crystal  space group  system  theory  remark  result
ordered W₀.₅Mo₀.₅Te₂  No. 31  atomically thin sheet, 2L  PBE  -  DOS within ~0.2 eV of E_F 0.234 states/eV per atom
NbSe₃Ta  No. 11  -  PBE  -  formation enthalpy -0.80 eV atom⁻¹
CdPb₂Sn₃Te₆  No. 123  neutral Te-site vacancy (next to 4 Cd and 2 Sn), pure-element reservoirs, 24-atom supercell  r2SCAN  doubtful: it includes the strain energy of another functional's geometry  formation energy 2.29 eV
MgN₂Sn  No. 160  (112̄0) facet, 6.8 Å slab  PBE+D3(BJ)  doubtful: it includes the strain energy of another functional's geometry  E_surf 1.62 J/m^2